DFT results

- TiIn [P4/mmm]: HSE06 hybrid DFT calculated band gap 0.00 eV